RPBE predicts that Al diffusion along the Σ13 (510)[001] symmetric tilt grain boundary in bcc Mo (remark: the same calculation in r2SCAN missed its lab check) has an activation energy including any defect formation (along [001]) of 2.43 eV and an activation energy including any defect formation (along [1-50]) of 4.02 eV.
r²SCAN predicts that titanium diffusion along the (11-21)[1-100] symmetric tilt grain boundary in hexagonal close-packed ruthenium (remark: this method missed its lab check) has an activation energy including any defect formation (along [1-100]) of 3.26 eV, an activation energy including any defect formation (along [11-2-6]) of 3.28 eV, an activation energy in the easiest direction minus the bulk's of -1.80 eV and an activation energy in the easiest direction minus the bulk's, plus the segregation energy of -2.23 eV.
RPBE gives Mo diffusion along the Σ5 (001) twist GB in fcc Rh (remark: the same calculation in r2SCAN missed its lab check) an activation energy including any defect formation (along [310]) of 2.02 eV, an activation energy including any defect formation (along [-130]) of 2.06 eV, an activation energy in the easiest direction minus the bulk's of -1.67 eV and an activation energy in the easiest direction minus the bulk's, plus the segregation energy of -1.81 eV.
r²SCAN predicts that Ru diffusion in the fcc Ir matrix, away from grain boundaries (remark: this method missed its lab check; not relaxed in its magnetic state) has an activation energy including any defect formation of 4.42 eV.